DFT results

| compound | symmetry | case | functional | remark | result |
|---|---|---|---|---|---|
| LuScAsTe | R3m | - | DFT (r2SCAN) | - | calculated band gap 0.00 eV |
| rhombohedral ordered In₀.₈Al₀.₂Sb | R3m | - | OFR2 | - | energy of formation -0.18 eV/atom |
| orthorhombic Cu₂MgTiS₂Se₂ | Fmm2 | - | DFT-PBEsol | - | calculated smallest direct gap 0.711 eV |
| orthorhombic NbWMo₄ | Cmmm | - | r2SCAN+rVV10+SOC | - | calculated band gap 0.00 eV |
| tetragonal In₆As₅Sb | P4̄m2 | - | DFT (r2SCAN) | - | volume 29.6 Å³/atom |
| monoclinic Pb₆SeSTe₄ | C2/m | - | DFT-PBEsol | - | shear modulus (Hill average) 27.94 GPa; Young's modulus (Hill average) 70.27 GPa; highest zone-centre vibration of the computed cell 165.1 cm⁻¹; energy of mixing from Pb3SeTe2 and Pb3STe2 in the P-3m1 structure 0.857 meV/atom; Poisson's ratio (Hill average) 0.257; longitudinal speed of sound in a polycrystal 3.212 km/s |
| orthorhombic ordered Ba₀.₅Sr₀.₂₅Ca₀.₂₅Te | Cmmm | - | DD-RSH-CAM+SOC | - | calculated band gap 2.44 eV |
| tetragonal Ag₂MgGeTe₄ | I4̄2m | at the lattice parameters of K₂MgGeTe₄ | hybrid DFT (HSE06) | - | calculated band gap 0.39 eV |
| rhombohedral AlB₃As₄ | R3m | under 20 GPa | GFN1-xTB (tight binding) | without LO-TO splitting | top optical phonon 779 cm-1 |
| C15 HfNi2 | Fd-3m | - | DFT (r2SCAN) | - | phonon-limited resistivity at 300 K 57.8 μΩ cm |
| trigonal TaW₄Ru | P3̄m1 | - | hybrid DFT (HSE06) | - | volume 15.7 Å³/atom |
| monoclinic ordered SnS₀.₅Se₀.₂₅Te₀.₂₅ | Cm | - | hybrid DFT (HSE06) | - | energy of formation -0.33 eV/atom |
| orthorhombic MgHF | I2₁2₁2₁ | - | r2SCAN0 | - | calculated band gap 7.26 eV |
| tetragonal Zr₂RuHg | P4/mmm | - | hybrid DFT (HSE06) | - | energy of formation -0.50 eV/atom |
| rhombohedral vanadium diselenide (VSe₂) | R3̄m | at the lattice parameters of TaSe₂ | HSE06+D3(BJ) | - | lowest optical phonon at the zone centre (negative if imaginary) 137.9 cm⁻¹ |
| orthorhombic CaCdCu₄O₆ | Pmm2 | - | BEEF-vdW | - | density of states within about 0.4 eV of the Fermi level 0.323 states/eV per atom; energy of mixing from CaCu2O3 and CdCu2O3 in the Pmmn structure 1.675 meV/atom |